First-principles data

formula, space group, system, functional, remark, result
half-Heusler hafnium nickel tin, F4̄3m, "Sb replacing Sn (Sb_Sn), 1-in-8 replacement", RPBE, doubtful: it includes the strain energy of another functional's geometry, ΔE_sub 0.01 eV
monoclinic SnCSi₆, Pm, -, DFT (PBEsol), -, Hill-averaged shear modulus GH 61.73 GPa; Young's modulus (Voigt–Reuss–Hill average) 153.3 GPa; highest Gamma-point phonon wavenumber of the calculated cell 739.9 cm⁻¹; Hill-averaged Poisson ratio 0.242; Vickers hardness predicted by an empirical model 9.322 GPa; vL (polycrystal) 7.406 km/s